Simulation summary

Within DFT (PBEsol), Sn4S7Te (R3m) is found to have an a of 7.516 Å, a unit-cell edge length c of 17.90 Å, a D<sub>calc</sub> of 4.704 g/cm^3 and an average nearest-neighbour interatomic distance of 2.601 Å.
ZnSnCSe (I212121) was studied in hybrid DFT (HSE06), where its calculated minimum direct band gap equals 0.876 eV.